First-principles data

compound & case & method & result \\
\hline
wurtzite AlN with Sc on 16.7% of the cation sites & (0001) film at -2% biaxial strain, one quasi-random Al40Sc8N48 cell, uniform polarization reversal through the layered hexagonal structure & DFT-r2SCAN & spontaneous polarization (half the charge switched along c) 134.2 μC/cm² \\
wurtzite GaN & (0001) film at +3% biaxial strain, uniform polarization reversal through the layered hexagonal structure & DFT-PBEsol & spontaneous polarization (half the charge switched along c) 123.0 μC/cm² \\
Gd-doped wurtzite Al0.75Sc0.25N with Gd on 2.08% of cation sites & zero pressure, single Al35Sc12GdN48 SQS realization, uniform (no nucleation or domain walls) switching through the layered hexagonal structure & DFT-PBEsol & spontaneous polarization (half the charge switched along c) 114.8 μC/cm² \\
hexagonal wurtzite AlN with a cation-site Mg fraction of 2.08% and an anion-site O fraction of 2.08% & zero pressure, single Al47MgN47O SQS realization, uniform (no nucleation or domain walls) switching through the layered hexagonal structure & DFT-r2SCAN & spontaneous polarization (half the charge switched along c) 133.1 μC/cm² \\
B-doped wurtzite Al0.75Sc0.25N with B on 8.33% of cation sites & biaxially strained (-1%) (0001) film, single Al32Sc12B4N48 SQS, coherent polarization reversal through the layered hexagonal phase & DFT-r2SCAN & spontaneous polarization (half the charge switched along c) 124.6 μC/cm² \\
Gd-doped wurtzite GaN with Gd on 41.7% of cation sites & zero pressure, single Ga28Gd20N48 SQS realization, uniform (no nucleation or domain walls) switching through the layered hexagonal structure & DFT-PBEsol & spontaneous polarization (half the charge switched along c) 102.0 μC/cm² \\
B-doped wurtzite GaN with B on 8.33% of cation sites & zero pressure, single Ga44B4N48 SQS realization, uniform (no nucleation or domain walls) switching through the layered hexagonal structure & r2SCAN+rVV10 & spontaneous polarization (half the charge switched along c) 138.3 μC/cm²; mean travel of the anions relative to the cations 1.253 Å; effective charge of an anion over its travel -2.97 e \\
wurtzite AlN with Sc on 8.33% of the cation sites & (0001) film at +3% biaxial strain, one quasi-random Al44Sc4N48 cell, uniform polarization reversal through the layered hexagonal structure & DFT-PBEsol & spontaneous polarization (half the charge switched along c) 111.6 μC/cm² \\
B-doped wurtzite GaN with B on 2.08% of cation sites & zero pressure, single Ga47BN48 SQS realization, uniform (no nucleation or domain walls) switching through the layered hexagonal structure & DFT-r2SCAN & spontaneous polarization (half the charge switched along c) 134.7 μC/cm² \\
wurtzite Al0.67Sc0.33N with Y on 8.33% of the cation sites & (0001) film at +3% biaxial strain, one quasi-random Al28Sc16Y4N48 cell, uniform polarization reversal through the layered hexagonal structure & DFT (LDA) & spontaneous polarization (half the charge switched along c) 67.8 μC/cm² \\
wurtzite-type ZnO & (0001) thin film, in-plane biaxial strain +1%, homogeneous ferroelectric switching along the path through the planar h-BN-like configuration & DFT-PBEsol & spontaneous polarization (half the charge switched along c) 81.5 μC/cm² \\
B-doped wurtzite GaN with B on 25% of cation sites & zero pressure, single Ga36B12N48 SQS realization, uniform (no nucleation or domain walls) switching through the layered hexagonal structure & DFT (LDA) & spontaneous polarization (half the charge switched along c) 147.9 μC/cm² \\